[HISS] Sn3GeSi [R3m]: volume = 28.7 Å³ per atom